Simulation summary

Within LAK, Ca₃Ga₂O₆ [I4/mmm] is found to have a hole mass (harmonic mean over directions) of 1.110 m_e.

Li₄O₄Rh [I4/m] was studied in PBEsol (remark: without LO-TO splitting), where its highest zone-center phonon frequency equals 662 cm⁻¹.

Within r2SCAN, ordered CaHf₀.₅Ti₀.₅O₃ [I4/m] (+1.6% uniaxial strain along [100]) is found to have a volume of 12.1 Å³ per atom.

Cl₅CuLi₄ [R3m] was studied in HSE06, where its lattice constant a equals 3.871 Å, its lattice constant c equals 47.28 Å, its density equals 2.180 g/cm³ and its mean distance to the nearest neighbour equals 2.365 Å.